DFT results

1. ZrNbO4 [P-4m2]: MS2 (remark: doubtful: it includes the strain energy of another functional's geometry) heat of formation -2.95 eV atom⁻¹
2. Ga2NP [R3m]: DFT (LDA) heat of formation -0.34 eV atom⁻¹
3. Al4PAs2Sb [Pmm2]: DFT (PBEsol) heat of formation -0.35 eV atom⁻¹
4. YScGaN3 [P3m1]: DFT (r2SCAN) (remark: doubtful: it includes the strain energy of another functional's geometry) heat of formation -1.38 eV atom⁻¹
5. Li2InScO4 [P-3m1]: MACE-MPA-0 (machine-learned potential) heat of formation -2.35 eV atom⁻¹
6. Hf2CS2 [I4/mmm]: optB88-vdW (remark: doubtful: it includes the strain energy of another functional's geometry) heat of formation -1.07 eV atom⁻¹
7. In3Sn [C2/m]: PET-OMAD-S (machine-learned potential) (remark: doubtful) heat of formation 0.00 eV atom⁻¹
8. MoCoSi4 [R-3m]: MACE-MPA-0 (machine-learned potential) heat of formation -0.25 eV atom⁻¹
9. GeMoCSn [Pmm2]: PET-OMAD-S (machine-learned potential) heat of formation 0.66 eV atom⁻¹
10. Mg4CuO5 [I4/mmm]: SevenNet-l3i5 (machine-learned potential) heat of formation -2.24 eV atom⁻¹
11. KZn4BiO3 [P-6m2]: DFT (PBE) heat of formation -0.89 eV atom⁻¹
12. La3Sc3Zn2C2 [P-4m2]: PET-MAD-S 1.6 (machine-learned potential) heat of formation -0.27 eV atom⁻¹
13. Sr6CN2Te [P4/mmm]: PET-OMAD-S (machine-learned potential) heat of formation -0.42 eV atom⁻¹
14. CdSnMgO3 [Pmm2]: DFT (PBEsol) heat of formation -1.50 eV atom⁻¹
15. K3TaNb2O9 [Amm2]: MACE-MPA-0 (machine-learned potential) heat of formation -2.67 eV atom⁻¹
16. InGaPAs [P3m1]: PBE+D3 heat of formation -0.32 eV atom⁻¹
17. TiVSi4 [P2_1/m]: PET-MAD-S 1.6 (machine-learned potential) heat of formation -0.43 eV atom⁻¹
18. Ti2WCoSi4 [Pm]: DFT (PBEsol) heat of formation -0.47 eV atom⁻¹
19. YSc2In2N5 [Immm]: MACE-MPA-0+D3(BJ) (machine-learned potential) heat of formation -1.15 eV atom⁻¹
20. Al3PAs2 [P3m1]: DFT (PBEsol) heat of formation -0.47 eV atom⁻¹
21. InGa2Bi3 [P3m1]: DFT (PBEsol) heat of formation 0.07 eV atom⁻¹
22. Ba2TiTaO6 [P4/mmm]: rSCAN (remark: doubtful: it includes the strain energy of another functional's geometry) heat of formation -3.32 eV atom⁻¹
23. CdHgSSe [Pmm2]: RPBE heat of formation -0.31 eV atom⁻¹
24. Zr2NbN3 [P-3m1]: SevenNet-0 (machine-learned potential) heat of formation -1.47 eV atom⁻¹